DFT results

PBEsol run on magnesium zinc selenide (MgZnSe₂) (P3m1), pressure: 1.5 GPa finished: lowest optical phonon at the zone centre (negative if imaginary) = 46.98 cm⁻¹, mean lattice thermal conductivity at 300 K = 9.920 W/(m K), lattice thermal conductivity across the c axis at 300 K = 10.59 W/(m K), lattice thermal conductivity along the c axis at 300 K = 8.576 W/(m K), mean lattice thermal conductivity at 300 K with a single isotope of each element = 10.40 W/(m K)
r2SCAN run on D022 VAl₃, ε_[100] = +0.8%, uniaxial finished: lowest optical phonon at the zone centre (negative if imaginary) = 228.0 cm⁻¹
PET-OMat-S+D3(BJ) (machine-learned potential) run on lithium indium carbide (LiInC) (F-43m) finished: lowest optical phonon at the zone centre (negative if imaginary) = 377.0 cm⁻¹
HSE12 run on intermetallic MnCo (Pmma), pressure: 8 GPa finished: lowest optical phonon at the zone centre (negative if imaginary) = 168.2 cm⁻¹
r2SCAN run on potassium gallium tin sulfide (KGaSnS₄) (I-4), -1.5% equibiaxial strain in (001) finished: lowest optical phonon at the zone centre (negative if imaginary) = 69.36 cm⁻¹, mean electronic relative permittivity = 4.412, long-wavelength refractive index (mean over directions) = 2.100, birefringence (extraordinary less ordinary index) = -0.035
HSE06 run on CdTiTeO₆ (P312) finished: lowest optical phonon at the zone centre (negative if imaginary) = 93.95 cm⁻¹
r2SCAN run on In5Ga2P5As2 (R3m), at 3 GPa finished: lowest optical phonon at the zone centre (negative if imaginary) = 30.19 cm⁻¹
PBEsol run on thallium bismuth sulfide (TlBiS₂) (R-3m), pressure: 1 GPa finished: lowest optical phonon at the zone centre (negative if imaginary) = 46.75 cm⁻¹
PBEsol run on intermetallic Li₂MgZnBi₂ (P-4m2) finished: lowest optical phonon at the zone centre (negative if imaginary) = 37.64 cm⁻¹
r2SCAN run on A15 V₃Sn, +0.5% equibiaxial strain in (001) finished: lowest optical phonon at the zone centre (negative if imaginary) = 92.52 cm⁻¹
r2SCAN+D3(BJ) run on SnSe2 (R3m) finished: lowest optical phonon at the zone centre (negative if imaginary) = 56.79 cm⁻¹
PBEsol run on YZnSbO (P4/nmm) finished: lowest optical phonon at the zone centre (negative if imaginary) = 59.76 cm⁻¹